Calculated properties

At the HSE06 on r2SCAN geometries level, an O atom (bonded to 1 Ga and 2 Zn; 2.02 Å from the defect) at interstitial H (charge +1; as a hydroxyl; nearest metals Zn at 2.6 Å, Ga at 2.7 Å, In at 2.7 Å, Zn at 2.7 Å and Zn at 2.8 Å) in melt-quenched amorphous InGaZnO₄ (quench rate 270 K/ps) (remark: such values missed their lab check; a learned potential made the glass) shows a ¹⁷O NMR quadrupolar coupling parameter C_Q of 4.71 MHz.